gallium(III) nitride (GaN), complex of Be incorporated on the Ga sublattice and Fe incorporated on the Ga sublattice, charge 0, spin 3, about C1 symmetry; r2SCAN on HSE06 geometries (remark: a state with opposed spins is lower; not HSE06's ground state); total net spin on beryllium atoms: 0.02 electrons; total net spin on iron atoms: 4.00 electrons; total net spin on gallium atoms: 0.10 electrons; total net spin on nitrogen atoms: 1.88 electrons